Calculations on Ir(cyclo[C(CH2)CHCHCHCH])(chd) adsorbed on Ir(211) (chd: 1,3-cyclohexadiene) with rev-vdW-DF2 (remark: a pose with a barely broken bond is lower; some starts fell apart, so it may be short-lived) yield a shortest Ir-Ir bond length at the adsorbate/surface interface of 2.60 Å, a smallest bond length between C of the adsorbate and Ir of the surface of 2.13 Å, a longest Ir–C bond in the adsorbed species of 2.17 Å and a max. C-C bond length (adsorbate) of 1.54 Å.